Calculated properties

## diamond cubic elemental silicon, substitutional B impurity neighboring a substitutional Se impurity, charge 0, spin 1/2, about Cs symmetry, nucleus: Si with 4 Si at 2.36 to 2.37 Å, 5.87 Å from the atom with the most spin, mean of 2 alike
HSE06 hybrid DFT results
remark: probably depends on the cell's size
local spin population from Voronoi analysis: 0.006 electrons
net s-electron spin within the atom's projector augmented-wave sphere: 0.002 electrons
local p-channel spin population (PAW-sphere projection): 0.001 electrons